DFT results

When Ac6NpO12 (R-3) is calculated with r2SCAN shifted to the HSE06 gap, the onset of direct absorption at 1 per μm is 4.06 eV, the calculated onset above band gap is 0.39 eV, the onset of direct absorption at 10 per μm is 4.62 eV, the direct absorption at 589 nm is 0.00 per μm and the efficiency of an ideal solar cell 0.5 μm thick by direct absorption is 0.0 %. When Ca1 Cl6 Rb2 V1 (Fm3̄m) is calculated with r2SCAN+U+rVV10, the energy above hull is 20 meV/atom and the density is 2.90 g/cm³. We ran DFT-r2SCAN on Cr1 Ni4 Ru1 (C2/m) and found that its field gradient Vzz (Cr) is 0.62 ×10²¹ V/m², its field gradient's asymmetry (Cr) is 0.57, its quadrupole coupling size (Cr) is 2.24 MHz, its highest NQR line (Cr) is 1.18 MHz, its field gradient Vzz (Ru) is -2.26 ×10²¹ V/m² and its field gradient's asymmetry (Ru) is 0.73. When Bi1 Hf1 Nb1 O6 (P4₂nm) is calculated with DFT-r2SCAN, the bulk over shear modulus is 2.42, the longitudinal sound speed is 6.06 km/s, the transverse sound speed is 3.13 km/s, the mean sound speed is 3.50 km/s, the Debye temperature is 438 K and the minimum lattice thermal conductivity is 1.2 W/(m K). When Li4OsH6 (R-3c) is calculated with DFT-r2SCAN, the gap slope with pressure is 13.4 meV/GPa, the calculated gap slope with log volume is -0.25 eV, the calculated least direct gap slope with log volume is -0.25 eV and the hydrostatic bulk modulus is 18.3 GPa. We ran DFT-r2SCAN on Y4Ag3Au (P4/mmm) and found that its interband ε2 (3 eV) is 5.4 and its interband ε2 (5 eV) is 5.3. When RbLi(NH2)2 (Pnma) is calculated with r2SCAN+rVV10, the bulk modulus is 25 GPa. We ran DFT-r2SCAN on Al3 Mg2 (R3̄m) and found that its absorption of a small sphere in water (400 to 700 nm) is 3.3 μm²/μm³ and its absorption of a small sphere in water (700 to 1350 nm) is 0.90 μm²/μm³.